At the r2SCAN+rVV10 level, the 2D heterostructure SnSb2Te4/ZrS3 shows a binding energy Eb of 15.7 meV Å⁻², a van der Waals gap of 3.50 Å and an interface dipole (ID) of -0.0835 eV.
At the r2SCAN+rVV10 level, the 2D heterostructure Ca(OH)2/SbI3 shows a binding energy Eb of 9.88 meV Å⁻², a van der Waals gap of 2.53 Å and an interface dipole (ID) of -0.108 eV.
According to r2SCAN+rVV10, the 2D heterostructure InOBr/MoSTe has a binding energy Eb of 12.7 meV Å⁻², a van der Waals gap of 3.72 Å and an interface dipole (ID) of 0.110 eV.
According to r2SCAN+rVV10, the 2D heterostructure SbI3/In2Se3-oct has a binding energy Eb of 11.0 meV Å⁻², a van der Waals gap of 3.59 Å and an interface dipole (ID) of -0.115 eV.